Ba3MgO4 in Pm-3m
functional: HSE06
remark: doubtful: the cell and its end members may not have kept one structure
energy of mixing from MgO and BaO in the Fm-3m structure: 389.5 meV/atom